1. GaAl2NiSr2 (space group #187): PBEsol incompressibility 44 GPa